Sr2InSn3 intermetallic in Cm
functional: DFT (r2SCAN)
permittivity at 633 nm (ε1): -0.56
permittivity at 633 nm (ε2): 21

C15H11ClO4 in P21
functional: r2SCAN+rVV10
electrons per atom (filled shells, Cl 3p): 5.1
band centre from the valence band top (filled shells, Cl 3p): -3.12 eV